According to DFT (PBE), tetragonal RuRhAl2 in #123 (P = 12 GPa) has a density of electronic states g(E) within roughly 0.2 eV on either side of the Fermi level of 0.373 states/eV per atom and an average vF of 5.896 10⁵ m/s.
Experimentally, Fe0.5Co0.5 (alloy) has an ordered moment of 2.9 μB (for Fe, neutron diffraction). At the r2SCAN meta-GGA level, hexagonal CoFe in #187 shows a density of electronic states g(E) within roughly 0.2 eV on either side of the Fermi level of 1.016 states/eV per atom, an average vF of 3.155 10⁵ m/s, a spin polarization P close to the Fermi level of -75.03 % and a highest spin magnetic moment among all atomic sites of 2.809 μ_B.